Calculated properties

ωB97X-D3(BJ) run on the transition state of the gas-phase protolysis SiBr2(OCH3)2 + CH3OH → SiBr(OCH3)3 + HBr, singlet path finished: absolute value of the imaginary frequency = 106 1/cm, sum of Hirshfeld charges on the atoms of the first reactant = -0.28 e
ωB97X-D3(BJ) run on first-order saddle point on the gas-phase protolysis pathway from MoF6 + HBr to MoBrF5 + HF, on the S = 0 spin surface finished: absolute value of the imaginary frequency = 698 1/cm, sum of Hirshfeld charges on the atoms of the first reactant = -0.05 e
ωB97X-D3(BJ) run on the transition state of the gas-phase protolysis SiHI2N(CH3)2 + HI → SiI3N(CH3)2 + H2, singlet path finished: absolute value of the imaginary frequency = 707 1/cm, r_Si–H (extra reactant–reactant bond) = 1.87 Å, MBO(Si–H) for the additional bond between reactants 1 and 2 = 0.20, sum of Hirshfeld charges on the atoms of the first reactant = 0.24 e
ωB97X-D3(BJ) run on the transition state of the gas-phase protolysis W(CH3)6 + CH3OH → W(CH3O)(CH3)5 + CH4, singlet path finished: absolute value of the imaginary frequency = 1279 1/cm, r_W–H (extra reactant–reactant bond) = 2.04 Å, MBO(W–H) for the additional bond between reactants 1 and 2 = 0.13, sum of Hirshfeld charges on the atoms of the first reactant = 0.01 e